Crystal	Symmetry	Case	Functional	Remark	Result
ScHfAuZn	P4mm, tetragonal	-	LDA (VWN)	doubtful	density of states within about 0.2 eV of the Fermi level 0.877 states/eV per atom; mean Fermi velocity 2.641 10⁵ m/s
LaAgSb	I41md	-	HISS	-	density of states within about 0.2 eV of the Fermi level 0.474 states/eV per atom
Y2ZnAl6	C2/m, monoclinic	-	DFT-PBEsol	doubtful: it relaxed to a cell whose proportions differ from the given one's by over 8%	density of states within about 0.2 eV of the Fermi level 0.301 states/eV per atom; shear modulus (Hill average) 51.72 GPa; Young's modulus (Hill average) 128.2 GPa; Poisson's ratio (Hill average) 0.240; longitudinal speed of sound in a polycrystal 6.159 km/s; transverse speed of sound in a polycrystal 3.603 km/s
ordered AlP0.75Sb0.25	R3m, rhombohedral	+2.4% [0001] uniaxial strain	SOGGA	-	density of states within about 0.2 eV of the Fermi level 0.093 states/eV per atom; energy relative to the unstrained cell 4.908 meV/atom; uniaxial stress, positive in tension 2.921 GPa